r2SCAN with half a core hole predicts that an O atom (neighbours Ga at 1.87 Å (which has 4 O), In at 2.16 Å (5 O), Zn at 2.26 Å (5 O), In at 2.34 Å (5 O); 2.39 Å from the defect) at an O vacancy (charge +2; the missing O was bonded to 3 In and 1 Zn; nearest metals Zn at 1.7 Å, In at 2.2 Å, In at 2.3 Å, Ga at 3.1 Å and Ga at 3.3 Å) in glassy InGaZnO4 (spectral broadening 1 eV, measured ZnO peak used as the energy calibration standard) (remark: such values missed their lab check; a learned potential made the glass; includes a lasting rearrangement of the glass) has an E_onset (O K-edge, σ = 0.25 Mb) of 531.42 eV, a spectral centroid E_c of the oxygen K-edge absorption in the range 528 to 548 eV of 538.17 eV, an E_peak (O K-edge XAS, peak 1 of 2) of 533.7 eV and an absorption peak position E_peak at the O K edge (peak 2 of 2) of 536.9 eV.
r2SCAN+rVV10 gives the reaction O-H* + SiPh(OMe)3 → O-SiPh(OMe)2* + MeOH (first ligand exchange) on hydroxylated alpha-Al2O3 (0001) surface with 15.3 bridging OH groups per square nanometre (1.37 nm² surface cell) (remark: this method missed its lab check on barriers; a higher saddle may lie on the way) a surface reaction barrier from the adsorbed reactant, E_act of 1.30 eV, a TS energy vs. separated reactants of 0.16 eV, an activation energy of the reverse reaction starting from the adsorbed products of 1.48 eV and an energetic span δE, max(E_j − E_i) with state j after state i, desorption included of 1.30 eV.
r2SCAN + T-matrix and Boltzmann transport gives a zinc atom occupying a carbon lattice site in 4H-SiC (4H, C(h) site, q = -1, S = 1/2, n_def = 1×10²⁰ cm⁻³, no phonon-carrier scattering) (remark: this method missed its lab check on dopants that give free carriers; leaves out scattering by the defect's spin or reorientation; rough, as its electronic state depends on the k-points) a mode-averaged phonon scattering rate at 2 THz due solely to defect-induced mass disorder of 0.29 ns⁻¹, a mode-averaged phonon scattering rate at 3 THz due solely to defect-induced mass disorder of 1.8 ns⁻¹, a mode-averaged phonon scattering rate at 4 THz due solely to defect-induced mass disorder of 7.8 ns⁻¹, a mode-averaged phonon scattering rate at 6 THz due solely to defect-induced mass disorder of 120 ns⁻¹, a mode-averaged phonon scattering rate at 8 THz due solely to defect-induced mass disorder of 120 ns⁻¹ and a mode-averaged phonon scattering rate at 12 THz due solely to defect-induced mass disorder of 57 ns⁻¹.
r2SCAN+rVV10 gives ZrO2 in the tetragonal P42/nmc structure with Lu replacing 6.25% of the cations, charge-balanced by vacancies on 1.56% of the O sites (epitaxially strained to the (001) plane of the polar phase at 0% biaxial strain, in its own lowest-energy orientation, single Zr30Lu2O63 SQS) (remark: not checked against measurements) a shortest axis of the pseudocubic unit cell of 5.071 Å, an intermediate-length cell edge in the pseudocubic setting of 5.086 Å and a longest pseudocubic axis of 5.274 Å.